DFT results

## a 5-atom Ag cluster on graphene, lowest form found, unreacted with the surface
DFT (PBEsol) results
remark: the same calculation in r2SCAN+rVV10 missed its lab check
binding energy per atom against isolated adatoms (positive if bound): 1.43 eV
energy to detach one atom as an isolated adatom: 1.75 eV
energy per atom relative to the bulk metal: 1.55 eV
binding energy per atom against free atoms (positive if bound): 1.53 eV
energy to split into adsorbed clusters of 3 and 2 atoms: 1.60 eV

## amorphous SiO2 with 4.1 OH per nm², reaction O-H* + SiMe3(NHSiMe3) → O-SiMe2(NHSiMe3)* + CH4 (first ligand exchange), 1.45 nm² cell
transition-state theory on rev-vdW-DF2//r2SCAN+rVV10 results
remark: r2SCAN+rVV10 missed its lab check on barriers; one patch of a glass that a learned potential made
log10 of the rate constant of crossing the barrier in s⁻¹ (from the adsorbed state, 100 °C): -4.9
log10 of the rate constant of crossing the barrier in s⁻¹ (from the adsorbed state, 200 °C): -0.9
log10 of the rate constant of crossing the barrier in s⁻¹ (from the adsorbed state, 300 °C): 1.6
log10 of the rate constant of crossing the barrier in s⁻¹ (from the adsorbed state, 400 °C): 3.4

## bare C54-phase TiSi2(001), surface Ti atom (bonded to 6 Si, and to O and C of the adsorbate; 0.1 Å above the adsorbate-free surface's top heavy atom) beside intact adsorbed CO, surface concentration Γ = 0.64 nm⁻²
r2SCAN on r2SCAN+rVV10 geometries results
remark: the thin slab distorts; the surface is metastable, as it has a lower form
Bader charge of Ti (ground state): 1.44 e
Bader charge of Ti (with the core hole, counting its charge): 1.04 e

## gas-phase dissociative ionization e⁻ + SiMe3(iPr) → SiMe3 + iPr⁺ + 2 e⁻
r2SCAN-D4//ωB97X-D3(BJ) results
remark: not checked against measurements
thermochemical threshold energy at 0 K: 10.65 eV

## neutral Y atom interacting with a neutral Re atom in vacuum, lowest-lying state found, unrestricted orbitals
scalar-relativistic r2SCAN results
expectation value of S² (0.8 Å apart): 0.00
expectation value of S² (0.9 Å apart): 0.00
expectation value of S² (1 Å apart): 0.00
expectation value of S² (1.1 Å apart): 0.00
expectation value of S² (1.2 Å apart): 0.00
expectation value of S² (1.3 Å apart): 0.00

## bare (100)-oriented germanium surface with asymmetric dimers in a primitive (2×2) pattern, C atom (in C5MoO5; bonded to O and Mo; one of 5 alike) of reacted Mo(CO)6 (split into C5MoO5 (on Ge) and CO (on Ge)), surface concentration Γ = 0.78 nm⁻²
PBEsol ΔSCF on r2SCAN+rVV10 geometries results
remark: not checked against measurements; other products may be lower; less sure, as electrons probably drifted into a level that the hole pulls down
core-level C 1s binding-energy shift (relative to C bonded to O and Mo in gaseous hexacarbonylmolybdenum): -2.10 eV

## bare Ru(0001), C atom (in C3H9Si; bonded to 3 H and Si) of reacted SiMe3Cl (split into C3H9Si (on Ru) and Cl (on Ru)), coverage 0.99 per nm²
r2SCAN ΔSCF on r2SCAN+rVV10 geometries results
remark: not checked against measurements; other products may be lower
core-level C 1s binding-energy shift (relative to C bonded to 3 H and Si in gaseous SiMe3Cl, after adding the adsorbate-free surface's work function): -1.58 eV
initial-state part of the C 1s shift (relative to C bonded to 3 H and Si in gaseous SiMe3Cl, after adding the adsorbate-free surface's work function): 0.71 eV
final-state (screening) part of the C 1s shift (relative to C bonded to 3 H and Si in gaseous SiMe3Cl, after adding the adsorbate-free surface's work function): -2.29 eV

## hydrogen adatom on the silicon-terminated NbSi2(10-12) surface
rev-vdW-DF2 results
remark: this method missed its lab check
formation energy (against H2(g)): -0.45 eV

## a-HfO2 (6.7 OH/nm²), tetrakis(tert-butoxo)hafnium adsorbed on a full inhibitor layer of acetylacetone (enol) (bound by Hacac + OH* → C5H7O2* + H2O; 3.3 per nm²), less one molecule per cell,, surface cell area 1.19 nm²
rev-vdW-DF2//r2SCAN+rVV10 results
remark: not checked against measurements; crowded by its periodic images; one patch of a glass that a learned potential made
molecular adsorption energy (negative if bound): -0.76 eV

## ZrO2 (polar orthorhombic, Pca2_1) co-doped with Gd on 12.5% and Si on 6.25% of cation sites, with charge-compensating vacancies on 3.12% of the O sublattice, no applied stress, random alloy modelled by one Zr26Gd4Si2O62 SQS, single-domain, axis convention: 1 the longest axis, 3 parallel to P on the fluorite-referenced branch
DFT (r2SCAN) results
remark: not checked against measurements; the polar phase is strongly distorted
elastic constant C44: 57 GPa
elastic constant C55: 55 GPa
elastic constant C66: 83 GPa

## conversion of the ring species cyclo[C(CH2)CHCHCHCH]* to cyclo[C(CH)CHCHCHCH]* with release of H* onto Ir(211)
harmonic transition-state theory on optB88-vdW//rev-vdW-DF2 results
remark: the same calculation in rev-vdW-DF2 missed its lab check on barriers
log10 of the forward rate constant in s⁻¹ (200 °C): 4.2
log10 of the forward rate constant in s⁻¹ (300 °C): 5.7
log10 of the forward rate constant in s⁻¹ (400 °C): 6.8
log10 of the backward rate constant in s⁻¹ (300 °C, per site at unit coverages): 6.9
log10 of the reaction probability per collision from the gas (300 °C): 0.0

## ordered In0.75Al0.25As in P-43m, cubic, titanium on the aluminum site (Ti_Al), alloy with ordered site occupancies
DD-RSH-CAM results
remark: this method missed its lab check
highest stable charge: 1 e
lowest stable charge: 0.00 e

## bixbyite In2O3 in Ia-3, Ge on In's site, S6-symmetric In site, charge +1, no free-carrier scattering, 1e20 defects/cm³
r2SCAN + T-matrix and Boltzmann transport results
remark: this method missed its lab check on dopants that give free carriers; the defect's scattering is probably a little low
lattice thermal conductivity at 300 K (with only the defect's force-constant change): 13.0 W/(m K)

## amorphous InGaZnO4 with a low mass density of 5.53 g cm⁻³, In atom (neighbours O at 2.07, 2.12, 2.18 and 2.34 Å; nearest metal Ga at 3.28 Å; 2.12 Å from the defect) with the most spin in its sphere at an O vacancy holding one H (charge 0; as H on metal; the missing O was bonded to 4 In; nearest metals In at 2.1 Å, In at 2.2 Å, In at 2.6 Å, In at 2.7 Å and Ga at 3.6 Å)
DFT (r2SCAN) results
remark: a learned potential made the glass; this form is never the stable one in HSE06
net s spin on the atom (in its PAW sphere): 0.091 electrons
net p spin on the atom (in its PAW sphere): 0.084 electrons
net d spin on the atom (in its PAW sphere): 0.008 electrons

## amorphous In-Ga-Zn oxide (In:Ga:Zn = 4:1:1), O atom (neighbours In at 2.06 Å (which has 5 O), In at 2.07 Å (6 O), In at 2.13 Å (6 O)), defect-free, quenched sample 1, 1 eV broadening, energy scale calibrated to ZnO's measured peak
r2SCAN with a full core hole results
remark: not checked against measurements; a learned potential made the glass
peak cross-section of the O K-edge absorption (1st of 3 peaks): 1.01 Mb
peak cross-section of the O K-edge absorption (2nd of 3 peaks): 0.67 Mb
peak cross-section of the O K-edge absorption (3rd of 3 peaks): 0.62 Mb

## ordered Hf0.5Zr0.5O2 in P21, monoclinic, nitrogen on the oxygen site (N_O), ordered alloy, lattice site 2a, coordination shell Zr ×2, Hf ×1, O ×1 at avg. 2.21 Å, μi = μi(pure element)
hybrid DFT (HSE06) results
remark: not checked against measurements
formation energy with Fermi level at valence band top (charge 0): 5.38 eV
formation energy with Fermi level at valence band top (charge -1): 7.58 eV

## V3B4 in Immm
DFT (r2SCAN) results
remark: not checked against measurements
squared Drude plasma energy (along a): 27.9 eV²
squared Drude plasma energy (along b): 22.7 eV²
squared Drude plasma energy (along c): 23.7 eV²

## single Ge atom adsorbed on a suspended 2H-WS2 monolayer
hybrid DFT (HSE06) results
remark: such values missed their lab check
transition level above valence band (+2/+1): 0.00 eV
transition level below conduction band (+2/+1): 2.37 eV
transition level relative to the vacuum level (+2/+1): -6.12 eV
transition level above valence band (+1/0): 0.99 eV
transition level below conduction band (+1/0): 1.37 eV
transition level relative to the vacuum level (+1/0): -5.12 eV

## gaseous Al(allyl)2⁻, anion of: bis(allyl)aluminium
ωB97M-V//ωB97X-D3(BJ) results
ground-state spin multiplicity: 1

## β-Si3N4(10-10) with 4.5 NH2 and 4.5 NH per nm², band of the wag of NH2 bonded to Si (mixed with the motion of the slab's own bonds; Si-N stretch of NH2 bonded to Si; 6 modes per cell), 1.3 nm² cell
r2SCAN+rVV10 results
remark: such values missed their lab check in r2SCAN+rVV10; less sure, as it couples to atoms that were held
harmonic wavenumber (intensity-weighted mean): 704 cm-1

## a single Ti adatom on monolayer 1T-HfS2
r2SCAN+rVV10 results
remark: this method missed its lab check on metal adatoms; may depend on the cell and k-mesh
adsorption energy from the free atom (negative if bound): -4.149 eV

## the reaction SiH2Br* → SiH2* + Br* on Si-terminated tetragonal MoSi2(112)
r2SCAN+rVV10//rev-vdW-DF2 results
remark: not checked against measurements
reaction energy (each species adsorbed separately): -0.56 eV

## wurtzite Al0.67Sc0.33N with Mg on 6.25% of the cation sites and compensating vacancies on 2.08% of the N sites, stress-free, one quasi-random Al29Sc16Mg3N47 cell, uniform polarization reversal through the layered hexagonal structure
DFT (LDA) results
spontaneous polarization (half the charge switched along c): 100.3 μC/cm²

## clean copper (111) surface, bis(cyclopentadienyl)dihydridomolybdenum adsorbed, surface cell area 0.88 nm²
transition-state theory on rev-vdW-DF2//r2SCAN+rVV10 results
remark: this method missed its lab check on desorption
Arrhenius activation energy of molecular desorption (250 °C): 1.05 eV
log10 of the rate constant of molecular desorption in s⁻¹ (150 °C): 4.7
log10 of the rate constant of molecular desorption in s⁻¹ (250 °C): 7.1
log10 of the rate constant of molecular desorption in s⁻¹ (350 °C): 8.7
log10 of the rate constant of molecular desorption in s⁻¹ (450 °C): 9.8

## arsenic dangling bond backed by two gallium atoms in the vicinity of the interface of Al2O3 with arsenic-terminated GaAs(001), 0.7 Å into the GaAs from interface 1, the upper As-terminated (001) face of GaAs against Al2O3, total charge 0, reaction: among the atoms of As• + HF, a step that breaks As-As, O-Al and F-H and forms As-H, As-As and Al-F
HISS results
remark: one path at one site in one model; a more direct path may be much lower; an end point may not be fully relaxed; may include a change elsewhere in the stack; not checked against measurements
energy of the transition state relative to the neutral dangling bond alone and HF in the gas: 0.28 eV

## S(OH)(g) + e⁻ → S(g) + OH⁻(g)
r2SCAN-D4//ωB97X-D3(BJ) results
remark: not checked against measurements
thermochemical threshold energy at 0 K: 1.70 eV

## gaseous Ir(EtCp), name: (ethylcyclopentadienyl)iridium
binary-encounter-Bethe (BEB) theory on Hartree-Fock orbitals with an ωB97M-V threshold results
remark: not checked against measurements; Hartree-Fock's electronic state may differ from DFT's
total electron-impact ionization cross section at 8 eV: 0.474 Å²
total electron-impact ionization cross section at 10 eV: 1.30 Å²
total electron-impact ionization cross section at 12 eV: 2.66 Å²
total electron-impact ionization cross section at 15 eV: 5.02 Å²
total electron-impact ionization cross section at 20 eV: 9.67 Å²
total electron-impact ionization cross section at 30 eV: 16.4 Å²

## reaction TiCl4* + AlCl3* → AlCl4* + TiCl3* on the Al-terminated Al3Ti(110) surface
harmonic transition-state theory on RPBE//rev-vdW-DF2 results
remark: the program warned about an electronic state; close to its periodic image, so may depend on the cell's size; only an estimate, as no saddle converged
log10 of the forward rate constant in s⁻¹ (200 °C, per site at unit coverages): -0.9
log10 of the forward rate constant in s⁻¹ (300 °C, per site at unit coverages): 1.6
log10 of the forward rate constant in s⁻¹ (400 °C, per site at unit coverages): 3.3
log10 of the backward rate constant in s⁻¹ (300 °C, per site at unit coverages): 7.4

## gaseous CoCl(NH2), name: amidochlorocobalt
CCSD(T)//ωB97X-D3(BJ) results
remark: not checked against measurements; a ground state's spin is unsure
adiabatic ionization energy: 9.29 eV

## amorphous oxide of Ga and Zn in the atomic ratio 1:1, O atom (bonded to 1 Ga and 3 Zn; 2.60 Å from the defect) at an O vacancy holding one H (charge -1; as H on metal; the missing O was bonded to 3 Ga; nearest metals Ga at 1.8 Å, Ga at 1.9 Å, Ga at 2.3 Å, Zn at 3.1 Å and Zn at 3.2 Å)
LAK on r2SCAN geometries results
remark: such values missed their lab check; a learned potential made the glass; metals trap two of the electrons, and in HSE06 such forms are almost never as stable as charge +1
quadrupole coupling C_Q of ¹⁷O: 2.66 MHz

## the reaction CN* → C* + N* on Co(0001)
r2SCAN+rVV10//rev-vdW-DF2 results
remark: the same calculation in rev-vdW-DF2 missed its lab check
activation barrier from the adsorbed reactant: 2.40 eV

## amorphous TiO2, reaction Ti-O + H2 → Ti-H + H-O of one molecule with one Ti-O bond, at one 1.87 Å bond picked for a low transition state, with the attacked Ti bonded to 5 O, and the leaving O to 3 Ti at angles of 101° and 124° to the bond
transition-state theory on r2SCAN+rVV10 results
remark: not checked against measurements; a learned potential made the glass; other bonds change too; may be several orders of magnitude too high; the search is unsure in glasses with a metal; reducing the cations instead may be far more favourable; includes the molecule's move from another atom, where it may react more easily; the attacked bond doesn't fully break; no tunnelling or back reaction
log10 of the rate constant in s⁻¹ (once the molecule is beside the bond, 25 °C): 7.2